Calculated properties

crystal; symmetry; case; method; remark; substitution energy E_sub [eV]
TaMo₃Se₇Te; P1; Sb substituting for Se (site 1 of 7), sublattice concentration 1/14; r2SCAN+D3(BJ)-ATM+SOC; doubtful: it includes the strain energy of another functional's geometry; 2.01
Sc3VRu4; R-3m; Ti substituting for V, 1 in 4; DFT (r2SCAN); -; -0.70
NaFeSO4F; P-1; H substituting for O (site 4 of 4), 1 in 16; r2SCAN+rVV10; -; 4.20
Ga4AlAsSb4; R3m; Cd substituting for Al, 1 in 4; DFT (LDA); doubtful: it includes the strain energy of another functional's geometry; 0.87